Task: estimate the r2SCAN+rVV10 result for a surface Ni atom (bonded to H, 6 Al and 4 Ni; 0.1 Å below the adsorbate-free surface's top heavy atom; one of 2 alike) beside adsorbed atomic H on clean NiAl(110) (1.08 nm⁻² coverage).
Answer: bond distance R(Ni–H) 1.68 Å, smallest bond length d(Ni–Al) 2.40 Å, longest Ni-Al bond distance 2.52 Å, smallest bond length d(Ni–Ni) 2.71 Å and upper end of the Ni–Ni bond-length range 2.92 Å

Q: What does r2SCAN+rVV10 give for a surface Ni atom (bonded to H and 4 Si; 0.1 Å above the adsorbate-free surface's top heavy atom; one of 2 alike) beside reacted SiH(NMe2)3 (split into C6H18N3Si (on Si) and H (on Ni)) on bare, unpassivated NiSi(010) (space group No. 62, Pnma setting, b shortest) (0.89 nm⁻² coverage) (remark: the thin slab distorts; the surface is metastable, as it has a lower form; other products may be lower)?
A: The bond distance R(Ni–H) is 1.65 Å, the smallest bond length d(Ni–Si) is 2.21 Å and the longest Ni-Si bond distance is 2.33 Å.